Simulation summary

Within r²SCAN, the (11-20) surface of Ru3Co2Ni (space group P3m1) (5.3 Å film) (remark: doubtful) is found to have a work function Φ of 4.49 eV.

Within PBEsol, NbCrCa2O6 (space group P21/c, No. 14) (remark: not the ground state) is found to have a Debye temperature from elastic constants of 673.9 K.

Pt3Se4Te2 (space group Cm) was studied in HSE06+D3(BJ), where its calculated band gap equals 0.00 eV.

Within r²SCAN, O substituting for C (site 4 of 6) in Ti2Ta2AlC3 (space group P3m1) (4.17% O) is found to have a cell length a of 3.100 Å, a unit-cell parameter c of 23.83 Å, a ⟨d_NN⟩ (dopant site, 6-fold coordination) of 2.319 Å and a relative change in mean atomic volume of 0.169 %.

Rh2CuAl8 (space group C2/m) was studied in HSE06, where its average DOS within approximately ±0.4 eV of the Fermi level equals 0.242 states/eV per atom.

Within HSE06, PdIrNb2Si2(010) surface (space group Pmc21, No. 26) (22.0 Å thick film) is found to have a calculated band gap of 0.00 eV.

Ga2S2Te(010) surface (space group Cc, No. 9) (10.4 Å thick film) was studied in r²SCAN, where its electron affinity equals 4.41 eV.

A neutral palladium-on-copper antisite (PdCu) (site 2 of 2) in SnPdCu2 (space group Pmn21, No. 31) (calculated in a cell of 32 atoms) was studied in HSE06, where its average DOS within approximately ±0.4 eV of the Fermi level equals 0.281 states/eV per atom.

Within HSE06, a neutral Si-on-Ni antisite in Ti2CoNi2Si4 (space group P-3m1) (36-atom cell, from the pure elements) (remark: doubtful: it includes the strain energy of another functional's geometry) is found to have an energy of formation of 1.59 eV.

Within HSE06, a (001)-oriented slab of AlIrMo (t_film ≈ 11 Å, surface ∥ parent {10-10}_hex, Cu replacing the outermost Al) is found to have a work function Φ of 5.33 eV.

The (11-20) surface of CsSnSb (space group P63mc) (6.7 Å film) was studied in PET-OMat-S (machine-learned potential), where its specific surface energy equals 0.17 J m-2.

A neutral In-on-Nb antisite in a sheet of InNbO3 (30-atom cell) was studied in PBEsol (remark: doubtful: differences from other cells or methods may come from unequal k-meshes, smearings or other settings), where its highest spin moment of any atom equals 0.106 μB.

A two-dimensional (2D) nanosheet of SnAsTe3 (space group R3m, No. 160) (2L) was studied in LDA, where its average DOS within approximately ±0.2 eV of the Fermi level equals 0.475 states/eV per atom.

ordered Cd0.6Zn0.4S(100) surface (space group Imm2, No. 44) (5.9 Å thick film) was studied in HSE06, where its mean nearest-neighbor separation equals 2.367 Å, its z_max − z_min of the slab's atomic positions equals 4.339 Å and its separation of the closest pair of atoms equals 2.262 Å.

Within PET-MAD-S 1.6 (machine-learned potential), Pd3Rh3ScY5 (space group Imm2, No. 44) is found to have a formation energy per atom of -0.92 eV/atom.

Within r²SCAN, Al2Zr6P (space group P-62m, No. 189) is found to have a cell length a of 7.587 Å, a unit-cell parameter c of 3.697 Å, a D_calc of 5.696 g/cm³, a mean nearest-neighbor separation of 2.817 Å and a separation of the closest pair of atoms of 2.667 Å.

Within r²SCAN+SOC, a vanadium substitutional on copper in Cu3AsS4 (space group P-43m, No. 215) (1/12 substitution) (remark: doubtful: it includes the strain energy of another functional's geometry) is found to have a substitutional energy of -1.49 eV.

Within r²SCAN+D3(BJ), YSc3CNS2 (space group C2/m) is found to have a formation energy per atom of -1.93 eV/atom.

Si substituting for In (next to 4 As) in In4AlN2As3 (space group Cm) (1 in 12) was studied in vdW-DF-cx (remark: doubtful: it includes the strain energy of another functional's geometry), where its substitutional energy equals -0.32 eV.

Within r²SCAN, In2Ag2Ba(100) surface (space group P4/nmm, No. 129) (7.2 Å thick film) (remark: doubtful: the cells may differ in a second way, such as a distortion that only some of them made, so their differences needn't come from the stated change) is found to have a work function Φ of 3.24 eV.

Within HSEsol, AlGa2Ir3(110) surface (space group P4/mmm, No. 123) (8.5 Å thick film) (remark: doubtful: it includes the strain energy of another functional's geometry) is found to have a specific surface energy of 1.88 J m-2.

ordered CuIn0.5Al0.5Se2(100) surface (space group I-42m, No. 121) (5.7 Å thick film) was studied in vdW-DF2, where its valence band maximum below the vacuum level equals 5.23 eV.

InCuAgAu2(11-20) surface (space group R3m, No. 160) (8.9 Å thick film) was studied in r²SCAN, where its specific surface energy equals 0.61 J m-2.

AuY2Si2 (space group P4/mbm, No. 127) was studied in PET-OMAD-S (machine-learned potential), where its bulk modulus B_0 equals 87 GPa.